First-principles data

## otherwise clean Ge(001)-2×1, reaction SiH2Cl* → SiH2* + Cl* (decomposition of an adsorbed fragment; the group's Cl moves to a surface Ge atom that is three or more bonds from its site, and its Si atom bonds to a surface Ge atom that is two bonds from its site) at the two atoms of one dimer (Ge-SiH2Cl and Ge-Cl), 2.56 nm² cell
r2SCAN+rVV10 results
remark: other bonds change too
Cl-Ge distance at the transition state (a bond that the reaction forms): 2.44 Å
Si-Ge distance at the transition state (a bond that the reaction forms): 2.91 Å
Si-Cl distance at the transition state (a bond that the reaction breaks): 2.54 Å
lower bound on the transition state's imaginary frequency: 191 cm-1

## otherwise clean Si(001)-(2×1) with a Ge top layer, reaction SiH2Cl* → SiH2* + Cl* (decomposition of an adsorbed fragment; the group's Cl moves to a surface Ge atom that is three or more bonds from its site, and its Si atom bonds to a surface Ge atom that is two bonds from its site) at the two atoms of one dimer (Ge-SiH2Cl and Ge-Cl), 2.36 nm² surface cell
r2SCAN+rVV10 results
Cl-Ge distance at the transition state (a bond that the reaction forms): 2.40 Å
Si-Ge distance at the transition state (a bond that the reaction forms): 2.78 Å
Si-Cl distance at the transition state (a bond that the reaction breaks): 2.59 Å
lower bound on the transition state's imaginary frequency: 168 cm-1